Calculated properties

| Crystal | Symmetry | System | Theory | Remark | A_iso(¹¹⁵In) [MHz] | ¹¹⁵In dipolar hyperfine coupling T (A∥ = A_iso + 2T) [MHz] |
|---|---|---|---|---|---|---|
| bixbyite In₂O₃ | Ia-3, no. 206 | Co replacing In, charge -1, spin 3/2, on the In site with 6 O at a mean 2.19 Å, about C2 symmetry, nucleus: In with 6 O at 2.15 to 2.21 Å, 3.33 Å from the atom with the most spin, mean of 2 alike | HSE06 hybrid DFT | the isotropic part lacks core polarization | -6.91 | 0.33 |
| ZB InP | - | In-on-P antisite, charge +1, spin 3/2, about Td symmetry, nucleus: In with 3 P at 2.54 Å and 1 In at 2.84 Å, 2.84 Å from the atom with the most spin, mean of 4 alike | r²SCAN on HSE06 geometries | the isotropic part lacks core polarization; in a test radical the isotropic part was over 25% off the all-electron value | 103 | 33.8 |